1. the transition state of the gas-phase reaction CH3C(O)OH + Si(OH)(OSiH3)3 → H2O + Si(OSiH3)3(OC(O)(CH3)), singlet path; second reactant: a molecular model of a lone silanol; surface modeled: silica: ωB97X-D3(BJ) length of the breaking H–O bond 1.42 Å, Mayer bond order of the breaking H–O bond 0.28, length of the breaking Si–O bond 1.85 Å, Mayer bond order of the breaking Si–O bond 0.81, length of the forming H–O bond 1.06 Å, Mayer bond index for the forming H-O bond 0.73
2. transition state of the gas-phase reaction CoCp(CO) + C6H5OH → CoH(OC6H5)Cp(CO), triplet path; second reactant: a molecular model of a phenolic hydroxyl; surface modeled: an oxidised carbon mask, or a resist: ωB97X-D3(BJ) length of the breaking H–O bond 1.60 Å, Mayer bond order of the breaking H–O bond 0.17, length of the forming Co–H bond 1.47 Å, Mayer bond index for the forming Co-H bond 0.65, length of the forming Co–O bond 1.95 Å, Mayer bond index for the forming Co-O bond 0.64
3. precursor complex in the gas-phase formation of Si(CH₃)₃(OSi(OH)(OSiH₃)₂) and CH₃OH from Si(CH₃)₃(OCH₃) and Si(OH)₂(OSiH₃)₂, singlet; second reactant: a molecular model of a geminal silanol; surface modeled: silica: ωB97X-D3(BJ) hydrogen–oxygen distance for the bond that the reaction forms 1.78 Å, Mayer bond order (MBO) of the H–O bond created during the reaction 0.06
4. gas-phase reaction CH3CH2OH + Si(OCH3)(OSiH3)3 → CH3OH + Si(OSiH3)3(OCH2CH3), second reactant: a molecular model of a methoxy group; surface modeled: silica: ωB97X-D3(BJ) d(H-O) for the reacting bond of reactant 1 0.96 Å, Mayer bond index for the H-O bond that reacts in the first reactant 0.98, R_Si–O (reacting bond in reactant 2) 1.62 Å, Mayer bond order of the second reactant's reacting silicon–oxygen bond 1.24, Si Hirshfeld charge (reaction site, second reactant) 0.6 e
5. TS of Si(OCH₃)₃(CH₂CH₂CH₃) + Si(NH₂)₄ → Si(NH₂)₃(NHSi(OCH₃)₂(CH₂CH₂CH₃)) + CH₃OH (gas phase), singlet path; second reactant: a molecular model of an amino group; surface modeled: silicon nitride: ωB97X-D3(BJ) length of the forming H–O bond 1.24 Å, Mayer bond index for the forming H-O bond 0.42
6. the transition state of the gas-phase reaction Hf(CH3O)3Cp + SiF(OH)(OSiH3)2 → Hf(OSiF(OSiH3)2)(CH3O)2Cp + CH3OH, singlet path; second reactant: a molecular model of a silanol beside a fluoride; surface modeled: silica: ωB97X-D3(BJ) length of the forming H–O bond 1.28 Å, Mayer bond index for the forming H-O bond 0.38
7. the gas-phase reaction H2O + cyclo[CH2SiH2CH2SiH2] → CH3SiH2CH2SiH2OH, second reactant: a molecular model of a carbosilane ring of two Si; surface modeled: a low-k organosilicate: ωB97X-D3(BJ) r_H–O (broken bond, product geometry) 2.65 Å, MBO(H···O) for the cleaved bond in the product 0.00, length of the new hydrogen–carbon bond in the reaction product 1.10 Å, product Mayer bond order for the newly created H–C bond 0.93, length of the new silicon–oxygen bond in the reaction product 1.66 Å, product Mayer bond order for the newly created Si–O bond 1.15
8. transition state of the gas-phase reaction Ru(C2H5)Cp(CO) + Si(OH)(CH3)(OSiH3)2 → RuH(OSi(CH3)(OSiH3)2)(C2H5)Cp(CO), singlet path; second reactant: a molecular model of a silanol beside a methyl; surface modeled: a low-k organosilicate: ωB97X-D3(BJ) length of the breaking H–O bond 1.42 Å, Mayer bond order of the breaking H–O bond 0.24, length of the forming Ru–H bond 1.60 Å, Mayer bond index for the forming Ru-H bond 0.61, length of the forming Ru–O bond 2.13 Å, Mayer bond index for the forming Ru-O bond 0.39
9. transition state of the gas-phase protolysis Ir(acac)(CO)2 + HI → IrI(CO)2 + Hacac, singlet path; Hacac: acetylacetone (enol), acac: acetylacetonate: ωB97X-D3(BJ) length of the forming H–O bond 1.09 Å, Mayer bond index for the forming H-O bond 0.59
10. transition state of the gas-phase reaction Mo(CO)5 + Si(OH)2(OSiH3)2 → MoH(OSi(OH)(OSiH3)2)(CO)5, singlet path; second reactant: a molecular model of a geminal silanol; surface modeled: silica: ωB97X-D3(BJ) length of the breaking H–O bond 1.50 Å, Mayer bond order of the breaking H–O bond 0.19, length of the forming Mo–H bond 1.72 Å, Mayer bond index for the forming Mo-H bond 0.49, length of the forming Mo–O bond 2.21 Å, Mayer bond index for the forming Mo-O bond 0.39
11. gas-phase reaction H2O + cyclo[OSiH2OSiH2] → HOSiH2OSiH2OH, second reactant: a molecular model of a siloxane ring of two Si; surface modeled: silica: ωB97X-D3(BJ) r_H–O (broken bond, product geometry) 3.76 Å, MBO(H···O) for the cleaved bond in the product 0.00, length of the new hydrogen–oxygen bond in the reaction product 0.96 Å, product Mayer bond order for the newly created H–O bond 0.94, length of the new silicon–oxygen bond in the reaction product 1.64 Å, product Mayer bond order for the newly created Si–O bond 1.21
12. transition state of the gas-phase reaction Ru(tmm)(CO)2 + Si(OOH)(OSiH3)3 → RuH(OOSi(OSiH3)3)(tmm)(CO)2, singlet path; second reactant: a molecular model of a hydroperoxide; surface modeled: silica; tmm: trimethylenemethane: ωB97X-D3(BJ) length of the breaking H–O bond 1.55 Å, Mayer bond order of the breaking H–O bond 0.21, length of the forming Ru–H bond 1.61 Å, Mayer bond index for the forming Ru-H bond 0.55, length of the forming Ru–O bond 2.13 Å, Mayer bond index for the forming Ru-O bond 0.43
13. transition state for the gas-phase addition reaction MoO₂Br₂ + CH₃OH → MoO(CH₃O)(OH)Br₂, singlet path: ωB97X-D3(BJ) length of the breaking H–O bond 1.26 Å, Mayer bond order of the breaking H–O bond 0.37, length of the forming Mo–O bond 2.09 Å, Mayer bond index for the forming Mo-O bond 0.58, length of the forming H–O bond 1.17 Å, Mayer bond index for the forming H-O bond 0.53
14. transition state of the gas-phase reaction RuO4 + Si(OH)(NH2)3 → RuO3(OSi(NH2)3)(OH), singlet path; second reactant: a molecular model of a silanol on nitride; surface modeled: silicon nitride: ωB97X-D3(BJ) length of the breaking H–O bond 1.30 Å, Mayer bond order of the breaking H–O bond 0.32, length of the forming Ru–O bond 2.15 Å, Mayer bond index for the forming Ru-O bond 0.56, length of the forming H–O bond 1.13 Å, Mayer bond index for the forming H-O bond 0.61
15. reactant complex of the gas-phase protolysis Pt(acac)2 + N2H4 → Pt(NH2NH)(acac) + Hacac, singlet; Hacac: acetylacetone (enol), acac: acetylacetonate: ωB97X-D3(BJ) hydrogen–oxygen distance for the bond that the reaction forms 2.25 Å, Mayer bond order (MBO) of the H–O bond created during the reaction 0.00
16. transition state of the gas-phase reaction Mo(cyclo[CH2CHCHCHCHCHCH])(CO)2 + SiF(OH)(OSiH3)2 → MoH(cyclo[CH2CHCHCHCHCHCH])(OSiF(OSiH3)2)(CO)2, singlet path; second reactant: a molecular model of a silanol beside a fluoride; surface modeled: silica: ωB97X-D3(BJ) length of the breaking H–O bond 1.40 Å, Mayer bond order of the breaking H–O bond 0.23, length of the forming Mo–H bond 1.70 Å, Mayer bond index for the forming Mo-H bond 0.54, length of the forming Mo–O bond 2.20 Å, Mayer bond index for the forming Mo-O bond 0.37
17. MoOF₄···HOSiH₂OSiH₂OH reactant complex on the gas-phase reaction path to Mo(OSiH₂OSiH₂OH)(OH)F₄, singlet; second reactant: a molecular model of a pair of neighbouring silanols; surface modeled: silica: ωB97X-D3(BJ) hydrogen–oxygen distance for the bond that the reaction cleaves 0.97 Å, MBO of the H–O bond that breaks in the reaction 0.90, molybdenum–oxygen distance for the bond that the reaction forms 2.37 Å, Mayer bond order (MBO) of the Mo–O bond created during the reaction 0.28, hydrogen–oxygen distance for the bond that the reaction forms 4.45 Å, Mayer bond order (MBO) of the H–O bond created during the reaction 0.00
18. gas-phase reaction Al(CH3CH(CH3)O)(CH3)2 + Si(OOH)(OSiH3)3 → Al(OOSi(OSiH3)3)(CH3)2 + CH3CH(CH3)OH, second reactant: a molecular model of a hydroperoxide; surface modeled: silica: ωB97X-D3(BJ) d(H–O) of the new bond in the second product 0.96 Å, H-O Mayer BO (bond formed, product 2) 0.98
19. transition state for the gas-phase addition reaction WOCl₄ + H₂O → W(OH)₂Cl₄, singlet path: ωB97X-D3(BJ) length of the breaking H–O bond 1.27 Å, Mayer bond order of the breaking H–O bond 0.37, length of the forming W–O bond 2.07 Å, Mayer bond index for the forming W-O bond 0.73, length of the forming H–O bond 1.18 Å, Mayer bond index for the forming H-O bond 0.51
20. transition state of the gas-phase reaction MoOCl4 + SiF(OH)(OSiH3)2 → Mo(OSiF(OSiH3)2)(OH)Cl4, singlet path; second reactant: a molecular model of a silanol beside a fluoride; surface modeled: silica: ωB97X-V length of the breaking H–O bond 1.35 Å, Mayer bond order of the breaking H–O bond 0.27, length of the forming Mo–O bond 2.08 Å, Mayer bond index for the forming Mo-O bond 0.57, length of the forming H–O bond 1.12 Å, Mayer bond index for the forming H-O bond 0.61
21. gas-phase reaction Mo(CO)5 + B(OH)(OSiH3)2 → MoH(OB(OSiH3)2)(CO)5, second reactant: a molecular model of boron's hydroxyl; surface modeled: silica: ωB97X-D3(BJ) (remark: the product's new H bridges the metal and a ligand's carbon) r_H–O (broken bond, product geometry) 2.57 Å, MBO(H···O) for the cleaved bond in the product 0.02, length of the new molybdenum–hydrogen bond in the reaction product 1.80 Å, product Mayer bond order for the newly created Mo–H bond 0.50, length of the new molybdenum–oxygen bond in the reaction product 2.08 Å, product Mayer bond order for the newly created Mo–O bond 0.52
22. the product complex of the gas-phase reaction CH3CH2OH + Si(OH)3(Si(OH)3) → SiH(OH)3 + Si(OH)3(OCH2CH3), singlet; second reactant: a molecular model of an oxygen vacancy, which is an Si-Si bond; surface modeled: silica: ωB97X-D3(BJ) hydrogen–oxygen distance for the bond that the reaction cleaves 4.78 Å, MBO of the H–O bond that breaks in the reaction 0.00, bond length d_Si–Si of the cleaving bond 4.01 Å, bond order (Mayer) of the cleaving Si–Si bond 0.00, hydrogen–silicon distance for the bond that the reaction forms 1.48 Å, Mayer bond order (MBO) of the H–Si bond created during the reaction 0.96
23. reactant-side complex in the vapor-phase MoOF₄ + B(OH)(OSiH₃)₂ reaction producing Mo(OB(OSiH₃)₂)(OH)F₄, singlet; second reactant: a molecular model of boron's hydroxyl; surface modeled: silica: ωB97X-D3(BJ) hydrogen–oxygen distance for the bond that the reaction cleaves 0.97 Å, MBO of the H–O bond that breaks in the reaction 0.87, molybdenum–oxygen distance for the bond that the reaction forms 2.40 Å, Mayer bond order (MBO) of the Mo–O bond created during the reaction 0.20, hydrogen–oxygen distance for the bond that the reaction forms 4.42 Å, Mayer bond order (MBO) of the H–O bond created during the reaction 0.00
24. gas-phase reaction MoOCl4 + HOSiH2OSiH2OH → Mo(OSiH2OSiH2OH)(OH)Cl4, second reactant: a molecular model of a pair of neighbouring silanols; surface modeled: silica: ωB97X-D3(BJ) r_H–O (broken bond, product geometry) 3.12 Å, MBO(H···O) for the cleaved bond in the product 0.00, length of the new molybdenum–oxygen bond in the reaction product 1.82 Å, product Mayer bond order for the newly created Mo–O bond 1.06, length of the new hydrogen–oxygen bond in the reaction product 1.02 Å, product Mayer bond order for the newly created H–O bond 0.82
25. reactant complex of the gas-phase reaction CoCp(CO) + SiH3OH → CoH(OSiH3)Cp(CO), triplet; second reactant: a molecular model of a lone silanol, in its smallest model; surface modeled: silica: ωB97X-D3(BJ) hydrogen–oxygen distance for the bond that the reaction cleaves 0.96 Å, MBO of the H–O bond that breaks in the reaction 0.92, cobalt–hydrogen distance for the bond that the reaction forms 2.74 Å, Mayer bond order (MBO) of the Co–H bond created during the reaction 0.02, cobalt–oxygen distance for the bond that the reaction forms 2.26 Å, Mayer bond order (MBO) of the Co–O bond created during the reaction 0.20
26. gas-phase reaction CH3CH2OH + Si(OH)3(Si(OH)3) → SiH(OH)3 + Si(OH)3(OCH2CH3), second reactant: a molecular model of an oxygen vacancy, which is an Si-Si bond; surface modeled: silica: ωB97X-D3(BJ) d(H-O) for the reacting bond of reactant 1 0.96 Å, Mayer bond index for the H-O bond that reacts in the first reactant 0.98, length of the reacting Si–Si bond in the second reactant 2.32 Å, Si-Si Mayer bond order (reacting bond, second reactant) 0.88, Si Hirshfeld charge (reaction site, second reactant) 0.42 e
27. the transition state of the gas-phase reaction Si(CH3)3(OCH3) + C6H5OH → Si(CH3)3(OC6H5) + CH3OH, singlet path; second reactant: a molecular model of a phenolic hydroxyl; surface modeled: an oxidised carbon mask, or a resist: ωB97X-D3(BJ) length of the forming H–O bond 1.03 Å, Mayer bond index for the forming H-O bond 0.75
28. transition state of the gas-phase silylation Rh(hfac)(CO)2 + SiH4 → Rh(SiH3)(CO)2 + Hhfac, singlet path; Hhfac: hexafluoroacetylacetone (enol), hfac: hexafluoroacetylacetonate: ωB97X-D3(BJ) length of the forming H–O bond 1.72 Å, Mayer bond index for the forming H-O bond 0.08
29. product complex of the gas-phase silylation Rh(hfac)(CO)2 + SiH4 → Rh(SiH3)(CO)2 + Hhfac, singlet; Hhfac: hexafluoroacetylacetone (enol), hfac: hexafluoroacetylacetonate: ωB97X-D3(BJ) hydrogen–oxygen distance for the bond that the reaction forms 0.99 Å, Mayer bond order (MBO) of the H–O bond created during the reaction 0.88
30. formation of OsO₃(OH)₂ from OsO₄ and H₂O via gas-phase addition: ωB97X-D3(BJ) r_H–O (broken bond, product geometry) 3.24 Å, MBO(H···O) for the cleaved bond in the product 0.00, length of the new osmium–oxygen bond in the reaction product 1.90 Å, product Mayer bond order for the newly created Os–O bond 0.99, length of the new hydrogen–oxygen bond in the reaction product 0.97 Å, product Mayer bond order for the newly created H–O bond 0.96
31. gas-phase reaction H2O + Si(NH2)(OSiH3)3 → NH3 + Si(OH)(OSiH3)3, second reactant: a molecular model of an amino group on oxide; surface modeled: silicon oxynitride: ωB97X-D3(BJ) d(H-O) for the reacting bond of reactant 1 0.96 Å, Mayer bond index for the H-O bond that reacts in the first reactant 1.00, R_Si–N (reacting bond in reactant 2) 1.70 Å, Mayer bond order of the second reactant's reacting silicon–nitrogen bond 1.31, Si Hirshfeld charge (reaction site, second reactant) 0.58 e
32. transition state of the gas-phase reaction Ru(tmm)(CO)2 + Si(OH)(NH2)3 → RuH(OSi(NH2)3)(tmm)(CO)2, singlet path; second reactant: a molecular model of a silanol on nitride; surface modeled: silicon nitride; tmm: trimethylenemethane: ωB97X-D3(BJ) length of the breaking H–O bond 1.63 Å, Mayer bond order of the breaking H–O bond 0.16, length of the forming Ru–H bond 1.59 Å, Mayer bond index for the forming Ru-H bond 0.59, length of the forming Ru–O bond 2.12 Å, Mayer bond index for the forming Ru-O bond 0.49